Calculated properties

vdW-DF-cx gives a (110) thin film of BeOs₂Si (around 8 Å in thickness, indices relative to the ordered structure's axes, outermost Be exchanged for Cd) a work function of 4.5 eV.
PBE predicts that MoSi2-type Hf₂Cu (0 0 1) (d_slab = 5.6 Å) has a work function of 3.8 eV.
r²SCAN gives a Si dopant on a P site in a sheet of MgP₂SnS₆ (1 of 6 replaced) (remark: doubtful) a work function of 5.7 eV.
PBE predicts that tetragonal RuNiCu (1 1 0) (I4mm, no. 107) (d_slab = 7.3 Å) has a work function of 4.8 eV.
LDA predicts that tetragonal CoAgAl₂ (1 1 0) (P4/mmm, no. 123) (d_slab = 8.2 Å) has a work function of 4.9 eV.
rev-vdW-DF2 predicts that orthorhombic ordered PtGe₀.₅Si₀.₅ (1 0 0) (Pmma, no. 51) (d_slab = 4.9 Å) has a work function of 5.1 eV.
PBE predicts that orthorhombic MoP₂ (0 1 0) (Cmc2₁, no. 36) (d_slab = 16.8 Å) has a work function of 4.8 eV.
HSE06 predicts that orthorhombic InBAlAs₃ (1 0 0) (Imm2, no. 44) (d_slab = 9.6 Å) (remark: doubtful) has a work function of 4.6 eV.
PBE predicts that a Ta dopant on a Nb site in a sheet of NbTe₂ (1 of 12 replaced) has a work function of 5.0 eV.
LDA gives tetragonal GaBi (0 0 1) (P4/nmm, no. 129) (d_slab = 4.7 Å) a work function of 5.0 eV.
revPBE+D3(BJ) gives monoclinic Ag₂Cu₃Al₅ (0 1 0) (C2/m, no. 12) (d_slab = 6.2 Å) a work function of 4.4 eV.
rev-vdW-DF2 predicts that an ultrathin sheet of monoclinic ordered Hf₀.₅Zr₀.₅SeTe (P2/m, no. 10) (1L nanosheet) has a work function of 5.1 eV.